First-principles data

1. intermetallic AgAl2 in P-3m1: r2SCAN G-modulus 47.9 GPa, Young's modulus 124 GPa, transverse contraction ratio 0.29, density 5.47 g/cm3, bulk modulus B 97.7 GPa, elastic anisotropy index Aᵁ 0.42
2. SrGeV2O8 in C2/m: r2SCAN ⟨V_Bader⟩(Sr) 17.8 Å³, ⟨V_Bader⟩(Ge) 5.9 Å³, ⟨V_Bader⟩(V) 7.6 Å³, ⟨V_Bader⟩(O) 15.6 Å³